Simulation summary

Q: What does r2SCAN+rVV10 give for CeAg8Te6 [R-3]?
A: The magnetization M is 0.00 μB/atom.